First-principles data

With HSE06, we obtain for Fr3KBrCl3 (Amm2) a mean distance from Cl to its 6 nearest neighbours of 3.522 Å.

Calculations on Fr3KBr2Cl2 (Cmmm) with HSE06 yield a mean distance from Cl to its 6 nearest neighbours of 3.579 Å.

With HSE06, we obtain for Na5AuBr3Cl (Cm) a mean distance from Cl to its 6 nearest neighbours of 2.889 Å and a mean distance from Br to its 6 nearest neighbours of 2.981 Å.